Simulation summary

With DFT-LDA, we obtain for a neutral tin-on-selenium antisite in AgSn2TeSe3 (R-3m) (28-atom cell, from the pure elements) (remark: doubtful: it includes the strain energy of another functional's geometry) a defect formation energy of 0.9 eV.
Calculations on a neutral yttrium-on-germanium antisite (site 2 of 3) in Y2Cu3GaGe4 (P-4m2) (30-atom cell, from the pure elements) with HSE (remark: doubtful: it includes the strain energy of another functional's geometry) yield a defect formation energy of 1.6 eV.
Calculations on a neutral missing zinc atom in Li2MgZnN2 (R3m) (24-atom cell, from the pure elements) with GGA-PBEsol yield a defect formation energy of 2.7 eV.
With DFT-LDA, we obtain for a neutral aluminum-on-hafnium antisite in HfTaAl4 (F-43m) (48-atom cell, from the pure elements) (remark: doubtful: it includes the strain energy of another functional's geometry) a defect formation energy of 1.7 eV.
Calculations on a neutral barium-on-strontium antisite (next to 2 Ba and 10 Sr) in Ba2Sr7 (P-31m) (27-atom cell, Sr-rich) with GGA-PBEsol yield a defect formation energy of -0.1 eV.
Calculations on a neutral missing iron atom in FePd3Au (C2/c) (30-atom cell, from the pure elements) with GGA-PBEsol yield a defect formation energy of 1.4 eV.
With HSE, we obtain for a neutral arsenic-on-phosphorus antisite (site 2 of 2) in In5NP2As2 (Cm) (30-atom cell, from the pure elements) (remark: doubtful: it includes the strain energy of another functional's geometry) a defect formation energy of 0.0 eV.
Calculations on a neutral Ti-on-Te antisite (next to 3 Hf) in a sheet of Hf2TiTe6 (27-atom cell, from the pure elements) with SOGGA (remark: doubtful: it includes the strain energy of another functional's geometry) yield a defect formation energy of 3.5 eV.